Computed values

[r2SCAN] Zr (Fm-3m), (111) surface: surface energy = 1.64 J/m² [experiment: Zr (α (hcp), P63/mmc): mean surface energy 1.9 J/m²]
[r2SCAN] V2FeGe (Ama2), (131) surface: surface energy = 2.16 J/m²
[r²SCAN+rVV10] (331) Cd₄Te₃Se surface (P-43m): surface energy = 0.47 J/m²
[r²SCAN+rVV10] Sr2TeS (P4/mmm), (001) surface: surface energy = 0.44 J/m²
[r²SCAN+rVV10] K4SrI6 (R-3c), (10-10) surface: surface energy = 0.22 J/m²
[r²SCAN+rVV10] (110) BaMn₂O₄ surface (Pbcm): surface energy = 0.83 J/m²
[r2SCAN] (102) LaPt₂Si₂ surface (P4/nmm): surface energy = 1.40 J/m²
[r²SCAN+rVV10] (110) Hf₆Co₇Al₁₆ surface (Fm-3m): surface energy = 2.28 J/m²
[r2SCAN] Pr3InO (Pm-3m), (221) surface: surface energy = 1.15 J/m²
[r²SCAN+rVV10] (151) PaZr₂ surface (Cmcm): surface energy = 2.05 J/m²
[r2SCAN] (130) Zr₄BeN₂ surface (Cmcm): surface energy = 1.87 J/m²
[r2SCAN] (10-11) γ-pentaniobium trisilicide surface: surface energy = 2.36 J/m²
[r2SCAN] Sm6NpO12 (R-3), (21-31) surface: surface energy = 1.08 J/m²
[r2SCAN] (011) Y₂InGaGe surface (Pmc2₁): surface energy = 1.12 J/m²
[r²SCAN+rVV10] (20-1) In₃₁MoTe₁₆S₃₂ surface (Cm) (remark: may be polar): surface energy = 0.56 J/m²
[r2SCAN] (001) Ba₃Sc₂O₆ surface (I4/mmm): surface energy = 0.56 J/m²